compound, space group, system, observed, functional, computed widest gap near the Fermi level [eV], computed gap between filled and empty levels [eV]
zinc-blende AlAs, "F-43m, cubic", "S_As, 1 in 16", undoped AlAs (F-43m): band gap 2.15 eV (300 K), LDA, 1.372, 0.000
anatase (TiO2), -, -, "band gap 3.3 eV (anatase, 298 K, stated as direct)", PBEsol, 2.077, 2.077
HfPtS2Se2, "Pm, monoclinic", -, -, r²SCAN+D3(BJ), 0.829, 0.829
CuInGeSe4, I-4, "neutral Cu-on-In antisite, 35-atom cell", undoped CuInGeSe4 (tetragonal): band gap 1.26 eV, PBEsol, 0.599, 0.000